Simulation summary

Calculations on a Ga atom (bonded to 4 O at 1.84 to 1.87 Å) in amorphous Ga-Zn oxide (Ga:Zn = 1:2) (defect-free, quenched sample 4) with r²SCAN with semicore states (remark: such values missed their lab check; a learned potential made the glass) yield a ⁷¹Ga quadrupole coupling C_Q (eQV_zz/h) of 10.9 MHz.

With HSE06 on r²SCAN geometries, we obtain for a Ga atom (bonded to 4 O; 3.98 Å from the defect) at interstitial H (charge -1; as H on metal; nearest metals Ga at 1.6 Å, Ga at 2.0 Å, Ga at 3.1 Å, Ga at 3.6 Å and Ga at 3.6 Å) in amorphous Ga2O3 (remark: such values missed their lab check; a learned potential made the glass; usually not the lowest form at this charge) a ⁷¹Ga quadrupole coupling C_Q (eQV_zz/h) of -12.1 MHz.

With r²SCAN with semicore states, we obtain for a Ga atom (bonded to 5 O at 1.81 to 2.20 Å) in amorphous ternary oxide containing indium and gallium in a mole ratio of 1 to 5 (quenched structure 5, no defects) (remark: such values missed their lab check; a learned potential made the glass; the sign means little, as η is near 1) a ⁷¹Ga quadrupole coupling C_Q (eQV_zz/h) of -24.5 MHz.

With HSE06 on r²SCAN geometries, we obtain for a Ga atom (bonded to 5 O; 3.13 Å from the defect) at interstitial H (charge -1; as H on metal; nearest metals In at 1.8 Å, In at 1.9 Å, Ga at 2.9 Å, Ga at 3.0 Å and Ga at 3.1 Å) in amorphous In-Ga-Zn-O (In:Ga:Zn = 3:2:1) (remark: such values missed their lab check; a learned potential made the glass; usually not the lowest form at this charge; includes a lasting rearrangement of the glass) a ⁷¹Ga quadrupole coupling C_Q (eQV_zz/h) of -8.8 MHz.